DFT results

crystal & symmetry & theory & formation energy [eV per atom] \\
\hline
HfAuSi & Pnma & r2SCAN meta-GGA & -0.58 \\